DFT results

hybrid DFT (HSE06) predicts that ZrO₂:(La,H) in the polar Pca2₁ phase, 3.12% cation-site La and 1.56% anion-site H (cell and ions relaxed to zero stress, single Zr₃₁LaO₆₃H SQS cell, single-domain state, 1 along the long axis, 3 along P measured from the fluorite phase) (remark: not checked against measurements) has an elastic constant C44 of 88 GPa, an elastic constant C55 of 78 GPa and an elastic constant C66 of 116 GPa.
DFT (r2SCAN) predicts that polar orthorhombic (Pca21) ZrO2 with Sr on 3.12% of the cation sites, compensating vacancies on 1.56% of the O sites and uncompensated vacancies on 3.12% of the O sites (stress-free, one quasi-random Zr31SrO61 cell, single domain, axis 1 the long one and 3 along the polarization as counted from fluorite) (remark: not checked against measurements) has an elastic constant C44 of 79 GPa, an elastic constant C55 of 72 GPa and an elastic constant C66 of 102 GPa.
r2SCAN+rVV10 predicts that polar orthorhombic (Pca21) Hf0.5Zr0.5O2 with Pr on 18.8% of the cation sites and compensating vacancies on 4.69% of the O sites (stress-free, one quasi-random Hf13Zr13Pr6O61 cell, single domain, axis 1 the long one and 3 along the polarization as counted from fluorite) (remark: not checked against measurements; the polar phase is strongly distorted) has an elastic constant C44 of 69 GPa, an elastic constant C55 of 59 GPa and an elastic constant C66 of 78 GPa.
DFT (LDA) predicts that 12.5% Ce-substituted polar orthorhombic ZrO₂ (Pca21) with layer-by-layer dopant filling of adjacent cation planes normal to a (fully relaxed (zero stress), Zr₂₈Ce₄O₆₄ supercell, single ferroelectric domain, Voigt axes 1 ∥ long lattice vector and 3 ∥ P counted from fluorite) (remark: not checked against measurements) has an elastic constant C44 of 82 GPa, an elastic constant C55 of 85 GPa and an elastic constant C66 of 117 GPa.
hybrid DFT (HSE06) gives Hf₀.₅Zr₀.₅O₂:(Sc,Cl) in the polar Pca2₁ phase, 6.25% cation-site Sc and 3.12% anion-site Cl (cell and ions relaxed to zero stress, single Hf₁₅Zr₁₅Sc₂O₆₂Cl₂ SQS cell, single-domain state, 1 along the long axis, 3 along P measured from the fluorite phase) (remark: not checked against measurements) an elastic constant C44 of 87 GPa, an elastic constant C55 of 78 GPa and an elastic constant C66 of 116 GPa.
hybrid DFT (HSE06) gives polar orthorhombic (Pca21) HfO2 with Sr on 3.12% of the cation sites, compensating vacancies on 1.56% of the O sites and uncompensated vacancies on 3.12% of the O sites (stress-free, one quasi-random Hf31SrO61 cell, single domain, axis 1 the long one and 3 along the polarization as counted from fluorite) (remark: not checked against measurements) an elastic constant C44 of 91 GPa, an elastic constant C55 of 79 GPa and an elastic constant C66 of 117 GPa.
DFT (r2SCAN) gives Mg-doped polar orthorhombic Hf₀.₇₅Zr₀.₂₅O₂ (Pca2₁) with Mg on 6.25% of cation sites and charge-compensating vacancies on 3.12% of O sites (cell and ions relaxed to zero stress, single Hf₂₃Zr₇Mg₂O₆₂ SQS cell, single-domain state, 1 along the long axis, 3 along P measured from the fluorite phase) (remark: not checked against measurements) an elastic constant C44 of 79 GPa, an elastic constant C55 of 78 GPa and an elastic constant C66 of 106 GPa.
DFT-PBEsol predicts that Al,P-codoped polar orthorhombic HfO₂ (Pca2₁) with 3.12% Al and 3.12% P on the cation sites (cell and ions relaxed to zero stress, single Hf₃₀AlPO₆₄ SQS cell, single-domain state, 1 along the long axis, 3 along P measured from the fluorite phase) (remark: not checked against measurements; a more distorted form of the stress-free polar phase is lower) has an elastic constant C44 of 79 GPa, an elastic constant C55 of 72 GPa and an elastic constant C66 of 110 GPa.
DFT (LDA) predicts that nitrogen-doped polar orthorhombic Hf₀.₅Zr₀.₅O₂ (space group Pca2_1), N on 3.12% of anion sites, compensating V_O on 1.56% of O sites ((111) film, +2% biaxial strain, Hf₁₆Zr₁₆O₆₁N₂ SQS cell, single domain, axis 1 = long axis, axis 3 ∥ P (fluorite reference)) (remark: not checked against measurements) has an elastic constant C44 of 80 GPa, an elastic constant C55 of 75 GPa and an elastic constant C66 of 111 GPa.
DFT-PBEsol predicts that Sc-doped polar orthorhombic Hf₀.₂₅Zr₀.₇₅O₂ (Pca2₁) with Sc on 12.5% of cation sites and charge-compensating vacancies on 3.12% of O sites (cell and ions relaxed to zero stress, single Zr₂₁Hf₇Sc₄O₆₂ SQS cell, single-domain state, 1 along the long axis, 3 along P measured from the fluorite phase) (remark: not checked against measurements) has an elastic constant C44 of 60 GPa, an elastic constant C55 of 53 GPa and an elastic constant C66 of 82 GPa.
DFT-PBEsol predicts that polar orthorhombic (Pca21) Hf0.5Zr0.5O2 with Y on 3.12% of the cation sites and P on 3.12% of the cation sites (stress-free, one quasi-random Hf15Zr15YPO64 cell, single domain, axis 1 the long one and 3 along the polarization as counted from fluorite) (remark: not checked against measurements) has an elastic constant C44 of 80 GPa, an elastic constant C55 of 76 GPa and an elastic constant C66 of 111 GPa.
r2SCAN+rVV10 predicts that Nd-doped polar orthorhombic ZrO₂ (Pca2₁) with Nd on 6.25% of cation sites and charge-compensating vacancies on 1.56% of O sites ((001) film, 0% biaxial strain, Zr₃₀Nd₂O₆₃ SQS cell, single domain, axis 1 = long axis, axis 3 ∥ P (fluorite reference)) (remark: not checked against measurements) has an elastic constant C44 of 82 GPa, an elastic constant C55 of 76 GPa and an elastic constant C66 of 108 GPa.
hybrid DFT (HSE06) predicts that Mg,Mo-codoped polar orthorhombic HfO₂ (Pca2₁) with 6.25% Mg and 6.25% Mo on the cation sites (cell and ions relaxed to zero stress, single Hf₂₈Mg₂Mo₂O₆₄ SQS cell, single-domain state, 1 along the long axis, 3 along P measured from the fluorite phase) (remark: not checked against measurements) has an elastic constant C44 of 88 GPa, an elastic constant C55 of 69 GPa and an elastic constant C66 of 112 GPa.
DFT-PBEsol gives Ge,Sn-codoped polar orthorhombic ZrO₂ (Pca2₁) with 6.25% Ge and 6.25% Sn on the cation sites (cell and ions relaxed to zero stress, single Zr₂₈Ge₂Sn₂O₆₄ SQS cell, single-domain state, 1 along the long axis, 3 along P measured from the fluorite phase) (remark: not checked against measurements) an elastic constant C44 of 74 GPa, an elastic constant C55 of 44 GPa and an elastic constant C66 of 93 GPa.
DFT (LDA) predicts that Ba-doped polar orthorhombic HfO₂ (Pca2₁) with Ba on 6.25% of cation sites and charge-compensating vacancies on 3.12% of O sites ((111) film, +2% biaxial strain, Hf₃₀Ba₂O₆₂ SQS cell, single domain, axis 1 = long axis, axis 3 ∥ P (fluorite reference)) (remark: not checked against measurements) has an elastic constant C44 of 80 GPa, an elastic constant C55 of 53 GPa and an elastic constant C66 of 73 GPa.
DFT-PBEsol predicts that Tb-doped polar orthorhombic Hf₀.₅Zr₀.₅O₂ (Pca2₁) with Tb on 18.8% of cation sites and charge-compensating vacancies on 4.69% of O sites (cell and ions relaxed to zero stress, single Hf₁₃Zr₁₃Tb₆O₆₁ SQS cell, single-domain state, 1 along the long axis, 3 along P measured from the fluorite phase) (remark: not checked against measurements; the polar phase is strongly distorted; a more distorted form of the stress-free polar phase is lower) has an elastic constant C44 of 50 GPa, an elastic constant C55 of 63 GPa and an elastic constant C66 of 75 GPa.
DFT-PBEsol gives polar orthorhombic (Pca21) Hf₀.₇₅Zr₀.₂₅O₂ with Ti on 3.12% of the cation sites (cell and ions relaxed to zero stress, single Hf₂₃Zr₈TiO₆₄ SQS cell, single-domain state, 1 along the long axis, 3 along P measured from the fluorite phase) (remark: not checked against measurements) an elastic constant C44 of 87 GPa, an elastic constant C55 of 87 GPa and an elastic constant C66 of 129 GPa.
DFT (LDA) predicts that polar orthorhombic (Pca21) ZrO2 with Ba on 6.25% of the cation sites and Ta on 12.5% of the cation sites (stress-free, one quasi-random Zr26Ta4Ba2O64 cell, single domain, axis 1 the long one and 3 along the polarization as counted from fluorite) (remark: not checked against measurements) has an elastic constant C44 of 83 GPa, an elastic constant C55 of 84 GPa and an elastic constant C66 of 110 GPa.
DFT-PBEsol gives polar orthorhombic (Pca2_1) HfO₂, La on 12.5% of cation sites, Si on 6.25% of cation sites, compensating O vacancies on 3.12% of O sites (cell and ions relaxed to zero stress, single Hf₂₆La₄Si₂O₆₂ SQS cell, single-domain state, 1 along the long axis, 3 along P measured from the fluorite phase) (remark: not checked against measurements) an elastic constant C44 of 43 GPa, an elastic constant C55 of 46 GPa and an elastic constant C66 of 81 GPa.